With one-shot HSE06 on r2SCAN+rVV10 orbitals and geometries, we obtain for an isolated GaN(110) slab of 5 cation planes built from the B1 (Fm-3m) phase (bare surfaces) (remark: not checked against measurements) an energy of the crystal that it was cut from relative to the bulk wurtzite (P63mc) phase of 971.7 meV per cation.
Calculations on the reaction RuCl4* + SiI3* → RuCl3* + SiClI3* on Ru/Si-terminated CsCl-type RuSi(110) with harmonic transition-state theory on RPBE//rev-vdW-DF2 (remark: the path may rise further; only an estimate, as no saddle converged; further bonds break past the saddle) yield a log10 of the forward rate constant in site⁻¹ s⁻¹ at 200 °C and unit coverages of -1.3, a log10 of the forward rate constant in site⁻¹ s⁻¹ at 300 °C and unit coverages of 1.3, a log10 of the forward rate constant in site⁻¹ s⁻¹ at 400 °C and unit coverages of 3.1 and a lg(k_rev/s⁻¹) at 300 °C, site-normalised, unit coverages of 6.8.
Calculations on an isolated slab with 8 metal-atom layers built from bulk ferroelectric Pca21 Hf0.5Zr0.5O2 in the (010) orientation (polar axis c, Hf and Zr in alternate planes, in-plane lattice relaxed, with areas as cut, bare) with r2SCAN+rVV10 (remark: not checked against measurements; the k-mesh can miss a band edge) yield a mean electron affinity χ of the two faces, referenced to the bulk conduction band minimum of 3.17 eV.
Calculations on the asymmetric 21.8° grain boundary (1 -5 3)/(1 -17 5) (Σ21) in bcc W with r2SCAN meta-GGA (remark: not checked against measurements) yield a grain boundary energy of 2.79 J/m2.
With HSE06 on r2SCAN geometries, we obtain for an O atom (bonded to 2 In and 1 Zn; 3.05 Å from the defect) at interstitial H (charge -1; as H on metal; nearest metals Ga at 1.6 Å, Ga at 2.3 Å, In at 2.5 Å, Ga at 3.0 Å and Ga at 3.2 Å) in amorphous InGaZnO4 (cooled at 270 K/ps) (remark: such values missed their lab check; a learned potential made the glass; usually not the lowest form at this charge) a ¹⁷O quadrupolar coupling constant C_Q of 6.15 MHz.
With HSE06 ΔSCF on r2SCAN+rVV10 geometries, we obtain for a C atom (bonded to H, O and C) of intact adsorbed MeCHO on dried amorphous SiO2 substrate with exposed, strained silicon sites and 1.4 × 10¹⁴ free OH groups per cm² (at a coverage of 0.69/nm²) (remark: not checked against measurements; one small patch, and a learned potential made the glass; the surface is metastable, as it has a lower form; at best metastable, as a reacted form is lower; less sure, as electrons probably drifted into a level that the hole pulls down) a core-level C 1s binding-energy shift (relative to C bonded to H, O and C in gaseous MeCHO) of 1.13 eV.
With r2SCAN+rVV10, we obtain for the reaction O-H* + Ta(NtBu)(NEt2)3 → O-Ta(NtBu)(NEt2)2* + HNEt2 (first ligand exchange) on hydroxylated hexagonal La2O3(0001) with a surface OH concentration of 10.0 × 10¹⁴ cm⁻² (in-plane supercell area 1.20 nm²) (remark: this method missed its lab check on barriers; crowded by its periodic images; includes a rearrangement after desorption) an overall activation energy, largest rise from any state to a later one, with desorption included of 0.32 eV.
With r2SCAN on r2SCAN+rVV10 geometries, we obtain for a C atom (bonded to 3 H and N; one of 4 alike) of gaseous tetrakis(ethylmethylamido)hafnium (Hf(NEtMe)4) (isolated-molecule calculation) a ground-state Bader charge of C of 0.40 e, a final-state Bader charge of C, including the core-hole charge of -0.75 e and a CLS_max − CLS_min for C 1s over like atoms (initial state) of 0.18 eV.
Calculations on a surface Hf atom (bonded to 6 O, and to O of the adsorbate; 3.1 Å below the adsorbate-free surface's top heavy atom) beside reacted hexafluoroacetylacetone (enol) (split into C5HF6O2 (on Hf) and H (on O)) on amorphous HfO2 with 6.7 OH per nm² (coverage 0.84 per nm²) with PBEsol ΔSCF on r2SCAN+rVV10 geometries (remark: its lab check passed, but had no case like this; one small patch, and a learned potential made the glass; its calibration, in a metal, may not carry over; other products may be lower; less sure for a transition metal in a compound) yield a Hf 4f7/2 core ionization energy (relative to the vacuum level of the surface with no adsorbate, calibrated using one experimental peak) of 20.78 eV.
With ωB97M-V//r2SCAN+rVV10, we obtain for HfI4/Ge(100)-p(2×2), clean surface with buckled dimers (0.78 intact molecules per nm²) (remark: the same calculation in r2SCAN+rVV10 missed its lab check) an adsorption energy E_ads (negative = exothermic) of -2.09 eV.
Calculations on the gas-phase dissociation SnCl2(NCMe) → SnCl(NCMe) + Cl (NCMe: acetonitrile) with CCSD(T)//ωB97X-D3(BJ) (remark: not checked against measurements) yield a BDE(0 K) of 4.05 eV.
Calculations on P_Se-O_Se in 2H-WSe2 (P63/mmc, #194) (2H polytype, at the measured lattice, charge -1, atom: W with 1 O at 2.07 Å, 1 P at 2.44 Å and 4 Se at 2.52 to 2.56 Å, 2.1 Å from the defect) with r2SCAN meta-GGA yield a ground-state Bader charge of W of 1.25 e and a shift in the QTAIM atomic charge of W from its value in the defect-free crystal of 0.15 e.